Calculated properties

formula, system, method, remark, gallium-71 quadrupolar coupling C_Q [MHz]
amorphous form of InGaZnO4, "Ga atom (bonded to 4 O; 3.83 Å from the defect) at an O vacancy (charge +2; the missing O was bonded to 2 Ga and 1 Zn; nearest metals Ga at 2.3 Å, Zn at 2.6 Å, Ga at 3.0 Å, Ga at 3.4 Å and Zn at 3.4 Å)", HSE06 on r2SCAN geometries, such values missed their lab check; a learned potential made the glass, 12.7